the Fe-Ni compound Fe3Ni in No. 10 was studied in PET-OMat-S (machine-learned potential), where its ΔE_f equals 0.01 eV per atom. Within HSE06, hafnium niobium chromium carbide (HfNb2CrC4) in No. 12 is found to have a ΔE_f of -0.54 eV per atom. KLiSeO4 in No. 119 was studied in vdW-DF-cx (remark: doubtful: it includes the strain energy of another functional's geometry), where its ΔE_f equals -0.63 eV per atom. Na2LiSbTe4 in No. 82 was studied in LDA, where its ΔE_f equals -0.45 eV per atom. Within PBEsol, titanium indium germanide (Ti2InGe) in No. 123 is found to have a ΔE_f of -0.38 eV per atom. ScNbO4 in C2/c was studied in MS2 (remark: doubtful: it includes the strain energy of another functional's geometry), where its ΔE_f equals -3.27 eV per atom. lead mercury tin sulfide (Pb2HgSn3S6) in No. 12 was studied in r²SCAN, where its ΔE_f equals -0.45 eV per atom. Ge7C in No. 25 was studied in LAK (remark: doubtful: it includes the strain energy of another functional's geometry), where its ΔE_f equals 0.31 eV per atom. the Hf-Rh-Pd-Al compound Hf3Rh2PdAl3 in No. 189 was studied in PBEsol, where its ΔE_f equals -0.84 eV per atom. Within r²SCAN, strontium tin sulfide (Sr2SnS3) in No. 15 is found to have a ΔE_f of -1.76 eV per atom. Within PET-OMat-S (machine-learned potential), In2B2N3P in Imm2 is found to have a ΔE_f of 0.06 eV per atom. Within HSE06, BaSrAl4Se4Te4 in No. 21 is found to have a ΔE_f of -1.24 eV per atom. lithium barium tin oxide (Li2BaSnO4) in No. 121 was studied in PBEsol+D3(BJ), where its ΔE_f equals -2.30 eV per atom. the Ir-Co-Pt compound IrCo2Pt2 in No. 85 was studied in PBEsol, where its ΔE_f equals 0.03 eV per atom. Within SCAN+rVV10, MgMn2O4 in R3m (remark: not the ground state; doubtful: it includes the strain energy of another functional's geometry) is found to have a ΔE_f of -2.42 eV per atom. strontium palladium oxide (SrPd2O6) in No. 162 was studied in LDA, where its ΔE_f equals -1.12 eV per atom.